Computed values

Crystal & Space group & System & Functional & Remark & Result \\
\hline
hcp cobalt & P63/mmc, no. 194 & diffusion of cobalt-site gallium via cobalt vacancies, path: the lowest for long-range travel & RPBE & a rival form or path lies close; this method missed its lab check & diffusion barrier at -1.5% volume change under isotropic (hydrostatic) strain 0.987 eV; diffusion barrier at +1.5% volume change under isotropic (hydrostatic) strain 0.921 eV; hopping barrier for (001) biaxial strain of -2% 1.041 eV; hopping barrier for (001) biaxial strain of +2% 0.821 eV; diffusion barrier for the most favourable orientation under uniaxial [100] loading, strain -1% 0.929 eV; diffusion barrier for the most favourable orientation under uniaxial [100] loading, strain +1% 0.916 eV \\
BN & F-43m & Br migration by the interstitial mechanism, path: the lowest for long-range travel, charge -1 & DFT-r2SCAN & a rival form or path lies close; not checked against measurements & diffusion barrier at -1.5% volume change under isotropic (hydrostatic) strain 4.141 eV; diffusion barrier at +1.5% volume change under isotropic (hydrostatic) strain 4.316 eV; diffusion barrier with +2% equibiaxial strain applied in the (001) plane (most favourable orientation) 4.631 eV; diffusion barrier for the most favourable orientation under uniaxial [110] loading, strain +1% 4.428 eV \\
C & Fd-3m & Mo migration by the interstitial mechanism, path: the lowest for long-range travel, charge 0 & DFT-r2SCAN & this method missed its lab check & diffusion barrier at -1.5% volume change under isotropic (hydrostatic) strain 4.109 eV; diffusion barrier at +1.5% volume change under isotropic (hydrostatic) strain 3.992 eV; diffusion barrier with -2% equibiaxial strain applied in the (001) plane (most favourable orientation) 4.388 eV; diffusion barrier with +2% equibiaxial strain applied in the (001) plane (most favourable orientation) 3.657 eV; diffusion barrier for the most favourable orientation under uniaxial [110] loading, strain -1% 4.027 eV; diffusion barrier for the most favourable orientation under uniaxial [110] loading, strain +1% 3.993 eV \\
rhombohedral perovskite lanthanum aluminate & - & Ru(i) diffusion, path: the lowest for long-range travel, charge +1 & DFT-r2SCAN & rough, as the host's stress is far from linear; a rival form or path lies close; the supercell may bias an open shell's anisotropy; an unconfirmed saddle; depends on the cell's size; a doubtful electronic state; not checked against measurements & diffusion barrier at -1.5% volume change under isotropic (hydrostatic) strain 2.515 eV; diffusion barrier at +1.5% volume change under isotropic (hydrostatic) strain 2.336 eV \\